Simulation summary

B diffusion along the bcc W Σ5[001](310) STGB by DFT (PBEsol) (remark: the same calculation in r2SCAN missed its lab check) → ΔE_sub of B relative to the most stable B state there 2.80 eV, energy penalty for interstitial occupancy by B relative to its most stable state there 0.00 eV
B diffusion along the Σ3(111)[11̄0] symmetric tilt GB in bcc Mo by DFT (PBEsol) (remark: the same calculation in r2SCAN missed its lab check) → ΔE_sub of B relative to the most stable B state there 0.67 eV, energy penalty for interstitial occupancy by B relative to its most stable state there 0.00 eV